DFT results

Compound & System & Method & Remark & Induced out-of-plane polarisation at a field of 1 MV/cm, in the softer sense [μC cm⁻²] & Volumetric energy storage density (ESD) at 1 MV/cm across the film thickness in the softer bias polarity [J/cm³] \\
\hline
Ga-substituted rutile TiO$_{2}$ (8-f.u. supercell, 2 Ga_Ti, 1 oxygen vacancy) & (110) film commensurately strained to a RuO$_{2}$ substrate, minimum-energy configuration among those examined, P1, ideal rutile axes ordered a ≤ b, single domain, 0 K, all strains held constant & DFT (PBEsol) & the same calculation in r2SCAN+rVV10 missed its lab check; for one orientation of the dopants; the cell is polar, so this may be a frozen ferroelectric's response; r2SCAN+rVV10 missed a lab check of how strain shifts anatase's soft mode; undoped rutile TiO2 comes out much too soft & 9.84 & 5.54 \\
rutile TiO2 with 1 Mg for Ti and 1 O vacancy in 8 formula units & lowest arrangement found, (110) film at 0% biaxial strain, space group Cm, the ideal rutile cell's axes a ≤ b, single domain at 0 K and fixed strain & r2SCAN+rVV10 with PBEsol's Born charges and ε∞ & this method missed its lab check; for one orientation of the dopants; the cell is polar, so this may be a frozen ferroelectric's response; r2SCAN+rVV10 missed a lab check of how strain shifts anatase's soft mode; undoped rutile TiO2 comes out much too soft & 7.64 & 4.12 \\